Computed values

## monoclinic K3YLu2Te6 (space group C2/m)
hybrid DFT (HSE06) results
V/N: 35.0 Å³ per atom

## Pb5SSe3Te (space group I4mm), -1.5% uniaxial strain along [001]
GFN1-xTB (tight binding) results
V/N: 27.0 Å³ per atom

## trigonal SrZnBiH (space group P3m1)
DFT (r2SCAN) results
V/N: 22.5 Å³ per atom

## tetragonal GaAl3As4 (space group I-42m)
PET-OMAD-S (machine-learned potential) results
V/N: 22.9 Å³ per atom

## orthorhombic ScZr3 (space group Pmm2)
r2SCAN+D3(BJ) results
V/N: 23.2 Å³ per atom

## tetragonal Nb2Cu (space group P4/nmm)
DFT (r2SCAN) results
V/N: 16.1 Å³ per atom

## rhombohedral La2PtAl3 (space group R-3m), at 1 GPa
HSEsol results
V/N: 20.5 Å³ per atom

## monoclinic Ba2LaTaO6 (space group C2/m)
mBEEF results
V/N: 16.2 Å³ per atom